DFT results

At the RPBE level, Co at the Σ9 (111)/(-1-15)[1-10] asymmetric tilt grain boundary in fcc Cu (1.0 solute atoms per nm²) (remark: the same calculation in r2SCAN missed its lab check; a lower structure may exist; the solute's site lies off the boundary plane) shows a segregation energy from its most stable site in bulk Cu (negative if bound) (most stable site) of 0.03 eV.